hybrid DFT (HSE06) predicts that a P dopant on a N site (next to 1 C) in manganese dicyanamide (P42/mnm) (1 out of 24) (remark: not the ground state) has a unit-cell parameter a of 7.176 Å, a lattice constant c of 7.500 Å, a ⟨dNN⟩ at the dopant site of 1.559 Å and a relative change in mean atomic volume of 1.194 %.
DFT (r2SCAN) gives ZrNbGa (P4/nmm) a unit-cell parameter a of 3.860 Å, a lattice constant c of 7.621 Å, a D_calc of 7.425 g cm⁻³, a mean nearest-neighbor separation of 2.783 Å and a minimum nearest-neighbour distance of 2.729 Å.